Calculated properties

Rb2FeSbF6 in I4/mmm by r²SCAN+U → heat of formation -2.49 eV per atom